First-principles data

Compound  Case  Functional  Remark  Result
gas-phase reaction In(iPr)Cl2 → InCl2 + iPr  -  ωB97M(2)//PBE0-D3(BJ)  not checked against measurements  BDE_298 235.0 kJ/mol
gas-phase reaction GaBr3(NMe3) → GaBr3 + NMe3  -  PBE0-D3(BJ)  this method missed its lab check  BDE_298 148.0 kJ/mol; entropy of reaction at 298 K and 1 bar 176 J/(mol K)
gas-phase reaction GaCl2(OH) → GaCl2 + OH  -  PBE0-D3(BJ)  not checked against measurements  BDE_298 398.7 kJ/mol; entropy of reaction at 298 K and 1 bar 151 J/(mol K)
gas-phase reaction GaMe(OH)2 → GaMe(OH) + OH  -  CCSD(T)//PBE0-D3(BJ)  not checked against measurements  BDE_298 445.3 kJ/mol
the gas-phase reaction Hf(NH2)2(NMe2)2 → Hf(NH2)(NMe2)2 + NH2  -  r2SCAN-D4//PBE0-D3(BJ)  not checked against measurements  BDE_298 418.8 kJ/mol
gas-phase reaction YCl2Br → YCl2 + Br  -  PBE0-D3(BJ)  not checked against measurements  BDE_298 444.7 kJ/mol; entropy of reaction at 298 K and 1 bar 125 J/(mol K)
the gas-phase reaction NbBr5 → NbBr4 + Br  -  CCSD(T)//PBE0-D3(BJ)  not checked against measurements  BDE_298 207.6 kJ/mol
the gas-phase reaction Ru(iPr-amd)2 → Ru(iPr-amd) + iPr-amd  iPr-amd: N,N'-diisopropylacetamidinato  ωB97M-V//PBE0-D3(BJ)  not checked against measurements; a ground state's spin is unsure  BDE_298 426.0 kJ/mol; Gibbs free energy of reaction at 298 K and 1 bar 353 kJ/mol; Gibbs free energy of reaction at 500 K and 1 bar 303 kJ/mol; Gibbs free energy of reaction at 700 K and 1 bar 254 kJ/mol
gas-phase reaction BiCl2(OtBu) → BiCl2 + OtBu  -  ωB97M(2)//PBE0-D3(BJ)  not checked against measurements  BDE_298 264.9 kJ/mol
the gas-phase reaction CuCl(vtms) → CuCl + SiMe3(vinyl)  vtms: vinyltrimethylsilane  r2SCAN-D4//PBE0-D3(BJ)  this method missed its lab check  BDE_298 213.9 kJ/mol
the gas-phase reaction MoOF3 → MoF3 + O  -  ωB97M-V//PBE0-D3(BJ)  not checked against measurements  BDE_298 566.0 kJ/mol; Gibbs free energy of reaction at 298 K and 1 bar 529 kJ/mol; Gibbs free energy of reaction at 500 K and 1 bar 502 kJ/mol; Gibbs free energy of reaction at 700 K and 1 bar 476 kJ/mol
gas-phase reaction InMe2(OiPr) → InMe(OiPr) + Me  -  ωB97M-V//PBE0-D3(BJ)  not checked against measurements  BDE_298 263.9 kJ/mol; Gibbs free energy of reaction at 298 K and 1 bar 221 kJ/mol; Gibbs free energy of reaction at 500 K and 1 bar 190 kJ/mol; Gibbs free energy of reaction at 700 K and 1 bar 159 kJ/mol
gas-phase reaction AlCl2(acac) → AlCl2 + acac  acac: acetylacetonato  ωB97M(2)//PBE0-D3(BJ)  not checked against measurements  BDE_298 586.0 kJ/mol
gas-phase reaction Mn(OAc)2 → Mn(OAc) + OAc  -  ωB97M(2)//PBE0-D3(BJ)  not checked against measurements; the functionals disagree widely  BDE_298 467.9 kJ/mol
gas-phase reaction SeCl(NHMe) → SeCl + NHMe  -  r2SCAN-D4//PBE0-D3(BJ)  not checked against measurements  BDE_298 234.0 kJ/mol
gas-phase reaction Rh(EtCp)(cod) → Rh(cod) + EtCp  cod: 1,5-cyclooctadiene  CCSD(T)//PBE0-D3(BJ)  not checked against measurements  BDE_298 417.2 kJ/mol
gas-phase reaction Ta(NMe2) → Ta + NMe2  -  r2SCAN-D4//PBE0-D3(BJ)  not checked against measurements; spin-orbit coupling is treated only roughly  BDE_298 321.0 kJ/mol
gas-phase reaction AlCl3(OH2) → AlCl3 + H2O  -  CCSD(T)//PBE0-D3(BJ)  -  BDE_298 108.4 kJ/mol
gas-phase reaction SnH2Cl2 → SnHCl2 + H  -  r2SCAN-D4//PBE0-D3(BJ)  -  BDE_298 285.5 kJ/mol
the gas-phase reaction GeMe3(NMe2) → GeMe2(NMe2) + Me  -  ωB97M-V//PBE0-D3(BJ)  -  BDE_298 322.6 kJ/mol; Gibbs free energy of reaction at 298 K and 1 bar 274 kJ/mol; Gibbs free energy of reaction at 500 K and 1 bar 241 kJ/mol; Gibbs free energy of reaction at 700 K and 1 bar 208 kJ/mol
gas-phase reaction ZnMe(NiPr2) → ZnMe + NiPr2  -  r2SCAN-D4//PBE0-D3(BJ)  not checked against measurements  BDE_298 282.0 kJ/mol
the gas-phase reaction Hf(CF3)(OMe)3 → Hf(CF3)(OMe)2 + OMe  -  PBE0-D3(BJ)  not checked against measurements; a species has a lower, rearranged form  BDE_298 498.8 kJ/mol; entropy of reaction at 298 K and 1 bar 195 J/(mol K)
gas-phase reaction Ir(iPr-amd)(chd) → Ir(chd) + iPr-amd  chd: 1,3-cyclohexadiene, iPr-amd: N,N'-diisopropylacetamidinato  r2SCAN-D4//PBE0-D3(BJ)  not checked against measurements  BDE_298 467.9 kJ/mol
the gas-phase reaction MgCp(OEt) → MgCp + OEt  -  ωB97M(2)//PBE0-D3(BJ)  not checked against measurements  BDE_298 383.8 kJ/mol
gas-phase reaction Ge(OAc)2 → Ge(OAc) + OAc  -  ωB97M(2)//PBE0-D3(BJ)  not checked against measurements  BDE_298 412.1 kJ/mol
the gas-phase reaction SiF4(OMe2) → SiF4 + Me2O  -  CCSD(T)//PBE0-D3(BJ)  not checked against measurements; a ligand is only loosely held  BDE_298 18.8 kJ/mol
the gas-phase reaction W(CO)5(PH3) → W(CO)4(PH3) + CO  -  CCSD(T)//PBE0-D3(BJ)  -  BDE_298 183.8 kJ/mol
gas-phase reaction MoF6 → MoF5 + F  -  CCSD(T)//PBE0-D3(BJ)  -  BDE_298 351.7 kJ/mol
the gas-phase reaction SnMe3 → SnMe2 + Me  -  PBE0-D3(BJ)  -  BDE_298 170.1 kJ/mol; entropy of reaction at 298 K and 1 bar 146 J/(mol K)
gas-phase reaction InMe2(NiPr2) → InMe2 + NiPr2  -  PBE0-D3(BJ)  not checked against measurements  BDE_298 244.9 kJ/mol; entropy of reaction at 298 K and 1 bar 198 J/(mol K)
the gas-phase reaction Fe(guan)3 → Fe(guan)2 + guan  guan: N,N'-diisopropyl-2-dimethylamidoguanidinato  ωB97M-V//PBE0-D3(BJ)  not checked against measurements; a ground state's spin is unsure  BDE_298 170.6 kJ/mol; Gibbs free energy of reaction at 298 K and 1 bar 91 kJ/mol; Gibbs free energy of reaction at 500 K and 1 bar 39 kJ/mol; Gibbs free energy of reaction at 700 K and 1 bar -11 kJ/mol
the gas-phase reaction InH2(OSiMe3) → InH2 + OSiMe3  -  PBE0-D3(BJ)  not checked against measurements  BDE_298 384.5 kJ/mol; entropy of reaction at 298 K and 1 bar 161 J/(mol K)